an isolated slab with 2 metal-atom layers built from bulk ferroelectric Pca21 HfO2 in the (001) orientation (polarization along c, 1 OH⁻ adsorbed on the positive surface and 1 H⁺ on the negative surface per 26 Å² cell) was studied in r2SCAN+rVV10 (remark: not checked against measurements), where its interplanar spacing of cation planes 1 and 2, indexed from the surface the polarization points toward equals 2.363 Å. an unsupported (001) nanosheet of 7 cation layers taken from the Pbcn polymorph of SnO2 (isostructural with α-PbO2) (orientation given in the axes of a 4.7 × 5.7 × 5.2 Å cell, both faces clean) was studied in r2SCAN+rVV10 (remark: not checked against measurements), where its interlayer separation Δz between cation planes 1 and 2 (plane 1 at the surface, two-face average) equals 2.604 Å, its interlayer separation Δz between cation planes 2 and 3 (plane 1 at the surface, two-face average) equals 2.623 Å and its interlayer separation Δz between cation planes 3 and 4 (plane 1 at the surface, two-face average) equals 2.611 Å. Within r2SCAN+rVV10, an isolated slab with 6 metal-atom layers built from bulk ferroelectric Pca21 Hf0.5Zr0.5O2 in the (010) orientation (c as the polar axis, Hf and Zr alternating plane by plane, 1 O removed from each face of the 27 Å² slab cell with 2 F added for each one) (remark: not checked against measurements) is found to have an interlayer separation Δz between cation planes 1 and 2 (plane 1 at the surface, two-face average) of 2.329 Å, an interlayer separation Δz between cation planes 2 and 3 (plane 1 at the surface, two-face average) of 2.699 Å and an interlayer separation Δz between cation planes 3 and 4 (plane 1 at the surface, two-face average) of 2.331 Å. Within r2SCAN+rVV10, an isolated slab with 10 metal-atom layers built from bulk ferroelectric Pca21 ZrO2 in the (111) orientation (polarization along c, 1 OH⁻ adsorbed on the positive surface and 1 H⁺ on the negative surface per 46 Å² cell) (remark: not checked against measurements) is found to have an interplanar spacing of cation planes 1 and 2, indexed from the surface the polarization points toward of 2.976 Å, an interplanar spacing of cation planes 2 and 3, indexed from the surface the polarization points toward of 2.958 Å, an interplanar spacing of cation planes 3 and 4, indexed from the surface the polarization points toward of 2.962 Å, an interplanar spacing of cation planes 4 and 5, indexed from the surface the polarization points toward of 2.964 Å, an interplanar spacing of cation planes 5 and 6, indexed from the surface the polarization points toward of 2.965 Å and an interplanar spacing of cation planes 6 and 7, indexed from the surface the polarization points toward of 2.964 Å. a free-standing rutile (P42/mnm) TiO2(110) slab with 4 cation layers (cell: 2×1, cell area: 38 Å², NH3 uptake: 1 per face per cell) was studied in r2SCAN+rVV10 (remark: not checked against measurements), where its interlayer separation Δz between cation planes 1 and 2 (plane 1 at the surface, two-face average) equals 3.252 Å and its interlayer separation Δz between cation planes 2 and 3 (plane 1 at the surface, two-face average) equals 3.334 Å. Within r2SCAN+rVV10, the 6-cation-layer free-standing (10-10) slab of hexagonal wurtzite GaN (P63mc) (cell: 2×1, cell area: 33 Å², NH3 uptake: 2 per face per cell) (remark: not checked against measurements) is found to have an interlayer separation Δz between cation planes 1 and 2 (plane 1 at the surface, two-face average) of 2.770 Å, an interlayer separation Δz between cation planes 2 and 3 (plane 1 at the surface, two-face average) of 2.757 Å and an interlayer separation Δz between cation planes 3 and 4 (plane 1 at the surface, two-face average) of 2.755 Å.